crystal  symmetry  system  functional  result
anti-Ruddlesden-Popper Sr4Sb2O  I4/mmm, #139  conduction electrons  r2SCAN + SOC  peak τ-scaled power factor σS²/τ at 600 K under the constraint abs(S) ≥ 100 μV K⁻¹ 7.0 ×10¹⁰ W/(m K² s); peak τ-scaled power factor σS²/τ at 900 K under the constraint abs(S) ≥ 100 μV K⁻¹ 14 ×10¹⁰ W/(m K² s)
GeS2O6  P21/c, #14  conduction electrons  r2SCAN + SOC  peak thermoelectric power factor per relaxation time at 300 K 3.4 ×10¹⁰ W/(m K² s); peak thermoelectric power factor per relaxation time at 600 K 9.4 ×10¹⁰ W/(m K² s); peak thermoelectric power factor per relaxation time at 900 K 17 ×10¹⁰ W/(m K² s)
ZnMn2F6  P42/mnm  -  r2SCAN+U  mean atomic volume 13 Å^3/atom
PdRuZr2Sb2  I-42d, #122  at a temperature of 600 K  r2SCAN meta-GGA  50% quantile of the κL-weighted phonon frequency distribution for a 100 nm grain size 84 cm⁻¹; 90% quantile of the κL-weighted phonon frequency distribution for a 100 nm grain size 150 cm⁻¹